Simulation summary

NbSbO4 [C2/c]
functional: r2SCAN
density: 5.84 g cm⁻³
E_compound − E_competing phases: 107 meV atom⁻¹
cohesive energy per atom: 5.58 eV atom⁻¹
expt.: NbSbO4 (stibiocolumbite, Pna21): density 5.68 g/cm³ (calculated from unit cell, X-ray)

AlSc2Cu3O6 [P-3m1]
functional: HSE06
computed direct band gap: 3.64 eV

ScCa5S6 [P-3m1]
functional: r2SCAN
γ (most stable face and termination): 0.51 J m⁻²
WF of the most easily formed facet in its most stable termination: 2.21 eV

Zr3AlSi2Se3 [P-4m2]
functional: r2SCAN
net magnetic moment μ: 0.00 μB/atom

AlBeGdO4 [Pnma]
functional: r2SCAN
density: 5.70 g cm⁻³
E_compound − E_competing phases: 83 meV atom⁻¹
cohesive energy per atom: 6.58 eV atom⁻¹

PbCsSi2O4Cl [P-3m1]
functional: r2SCAN
compression modulus: 29 GPa

BeSiO3 [Ibam]
functional: r2SCAN, without spin-orbit coupling, over all directions
average electron effective mass: 0.52 m₀

HfO2 [Pa-3], (1 1 1) surface plane
functional: r2SCAN
ionization potential: 7.56 eV

GaGeIr2O8 [Immm]
functional: r2SCAN
cell volume per atom: 10.2 Å³/atom

Cd5MgCs4Te2S6 [P21]
functional: r2SCAN+rVV10
density: 4.65 g cm⁻³
E_compound − E_competing phases: 30 meV atom⁻¹
cohesive energy per atom: 3.04 eV atom⁻¹

MoGe2 [P6222], non-spin-polarized
functional: r2SCAN
density: 8.87 g cm⁻³
cohesive energy per atom: 4.50 eV atom⁻¹
density of states at the Fermi energy: 0.07 per eV per atom
expt.: MoGe2 (β, MoSi2 type, I4/mmm): density 8.91 g/cm³ (X-ray)

MgB2C2 [P-31m]
functional: PBEsol
net magnetic moment μ: 0.00 μB/atom